crystal	space group	system	theory	result	expt.
CoF7Li4	F-43m	ε_biax = +1.5% in the (001) plane	PBE	density 2.476 g/cm³	-
ClP2SrTa	Ima2	-	PBEsol	density 5.342 g/cm³; mean distance to the nearest neighbour 2.500 Å; lattice constant a 9.753 Å; lattice constant b 6.939 Å; lattice constant c 6.724 Å; mean distance from the Sr site to its 3 nearest neighbours 3.025 Å	-
As6Ga8PSb	Pmm2	-	PBEsol	density 5.230 g/cm³; mean distance to the nearest neighbour 2.437 Å; lattice constant a 8.058 Å; lattice constant b 8.061 Å; lattice constant c 5.670 Å; mean distance from the Ga site to its 4 nearest neighbours 2.465 Å	-
MoVC	P3m1	-	PBE	density 7.470 g/cm³; mean distance to the nearest neighbour 2.059 Å; lattice constant a 2.985 Å; lattice constant c 4.578 Å; mean distance from the Mo site to its 3 nearest neighbours 2.109 Å	-
LuO6TeTi	P312	-	PBE	density 6.525 g/cm³; mean distance to the nearest neighbour 2.029 Å; lattice constant a 5.262 Å; lattice constant c 4.738 Å; mean distance from the Te site to its 6 nearest neighbours 2.047 Å	-
SnO2	P63/mmc	-	r²SCAN	density 2.898 g/cm³; mean distance to the nearest neighbour 1.914 Å; lattice constant a 6.253 Å; lattice constant c 10.20 Å; mean distance from the Sn site to its 4 nearest neighbours 1.914 Å	SnO2 (tetragonal, P42/mnm): density = 6950 kg/m³ (293 K)
cadmium(II) chloride	Fm-3m	-	PBE+D3(BJ)	density 4.409 g/cm³; mean distance to the nearest neighbour 2.820 Å; lattice constant a 6.512 Å; shortest distance from Cd to another atom 2.820 Å	CdCl2 (R-3m): density = 4.047 g/cm³ (298 K, specific gravity)
BaBi4Pd4Sr	C2/m	-	PBE	density 9.055 g/cm³; mean distance to the nearest neighbour 2.902 Å; lattice constant a 12.51 Å; lattice constant b 4.791 Å; lattice constant c 10.45 Å; β of the conventional cell 119.5 °	-
zinc tin nitride	P-6m2	-	PBE+D3(BJ)	density 5.922 g/cm³; mean distance to the nearest neighbour 1.993 Å; lattice constant a 3.452 Å; lattice constant c 5.764 Å; mean distance from the Sn site to its 3 nearest neighbours 1.993 Å	-
chromite (FeCr2O4)	-	+1% uniaxial deformation along [110]	PBEsol	density 5.240 g/cm³; mean distance to the nearest neighbour 1.958 Å; shortest distance from O to its first shell of neighbours 1.948 Å; longest distance from O to its first shell of neighbours 1.987 Å; mean transverse strain -0.332 %	unstrained FeCr2O4 (spinel, Fd-3m): density = 5.054 g/cm³ (X-ray)
HfO4Sn	P2/c	-	PBEsol	density 8.306 g/cm³; mean distance to the nearest neighbour 2.039 Å; lattice constant a 4.822 Å; lattice constant b 5.732 Å; lattice constant c 5.225 Å; β of the conventional cell 91.01 °	-
strontium nitride fluoride	R-3m	-	PBE	density 4.440 g/cm³; mean distance to the nearest neighbour 2.641 Å; lattice constant a 3.795 Å; lattice constant c 18.74 Å; mean distance from the F site to its 6 nearest neighbours 2.802 Å	-
MnFe3	P-6m2	-	PBEsol	density 9.314 g/cm³; mean distance to the nearest neighbour 2.384 Å; lattice constant a 2.436 Å; lattice constant c 7.715 Å; shortest distance from Fe to another atom 2.382 Å	-
AlGa2P3	Imm2	-	PBEsol	density 3.550 g/cm³; mean distance to the nearest neighbour 2.357 Å; lattice constant a 3.853 Å; lattice constant b 11.56 Å; lattice constant c 5.448 Å; mean distance from the Al site to its 4 nearest neighbours 2.364 Å	-
Ti4GeSi3	R3	-	LDA	density 4.913 g/cm³; mean distance to the nearest neighbour 2.562 Å; lattice constant a 6.761 Å; lattice constant c 8.921 Å; mean distance from the Ti site to its 13 nearest neighbours 2.812 Å	-
silicon carbide	Imm2	-	PBEsol	density 3.153 g/cm³; mean distance to the nearest neighbour 1.803 Å; lattice constant a 2.881 Å; lattice constant b 3.097 Å; lattice constant c 14.20 Å; mean distance from the C site to its 4 nearest neighbours 1.813 Å	SiC (α (6H), P63mc): density = 3.2 g/cm³
Nb2W3	Fmmm	-	PBE	density 14.56 g/cm³; mean distance to the nearest neighbour 2.757 Å; lattice constant a 3.215 Å; lattice constant b 4.551 Å; lattice constant c 22.99 Å; mean distance from the Nb site to its 8 nearest neighbours 2.827 Å	-
Se3TeZn4	Cm	-	PBEsol	density 5.492 g/cm³; mean distance to the nearest neighbour 2.455 Å; lattice constant a 13.46 Å; lattice constant b 4.066 Å; lattice constant c 7.027 Å; β of the conventional cell 100.1 °	-
MgAg2	Cmcm	-	PBEsol	density 7.713 g/cm³; mean distance to the nearest neighbour 2.814 Å; lattice constant a 8.803 Å; lattice constant b 4.926 Å; lattice constant c 4.767 Å; shortest distance from Ag to another atom 2.814 Å	-
BrHg4PTe2	Pmm2	-	PBE	density 6.937 g/cm³; mean distance to the nearest neighbour 2.656 Å; lattice constant a 4.560 Å; lattice constant b 9.508 Å; lattice constant c 6.450 Å; mean distance from the Hg site to its first shell of neighbours 2.682 Å	-
Lu2O3	R-3c	-	PBE	density 9.725 g/cm³; mean distance to the nearest neighbour 2.183 Å; lattice constant a 5.630 Å; lattice constant c 14.85 Å; mean distance from the Lu site to its 6 nearest neighbours 2.240 Å	Lu2O3 (Ia-3): density = 9.4 g/cm³ (powder)
BeZnSeTe	P3m1	-	PBEsol	density 5.215 g/cm³; mean distance to the nearest neighbour 2.398 Å; lattice constant a 3.960 Å; lattice constant c 6.588 Å; mean distance from the Be site to its 4 nearest neighbours 2.384 Å	-
Ca3CdIn3Pb	R-3m	-	PBEsol	density 5.918 g/cm³; mean distance to the nearest neighbour 3.309 Å; lattice constant a 6.948 Å; lattice constant c 15.79 Å; mean distance from the In site to its 12 nearest neighbours 3.392 Å	-
Cl3Mn2N3Sc2	P-6m2	-	PBE	density 3.558 g/cm³; mean distance to the nearest neighbour 2.200 Å; lattice constant a 3.580 Å; lattice constant c 14.64 Å; mean distance from the Sc site to its 3 nearest neighbours 2.186 Å	-